Simulation summary

Compound, Case, Method, Remark, "Initial mean ICOHP of the La–O back bonds that survive modification, for surface La that ends up lifted and bonded to 2 added Cl [eV]", ICOHP on the modified surface averaged over the intact backbonds to O neighbors of a raised surface La bearing 2 added Cl [eV]
"a rearranged form of hydroxylated hexagonal La2O3(0001), with OH, after adsorbing 3.3 HCl per nm²", 1.20 nm² cell, r²SCAN+rVV10, "a rebuilt layer, which a real surface needn't reach; from a provisional projection", -3.49, -3.24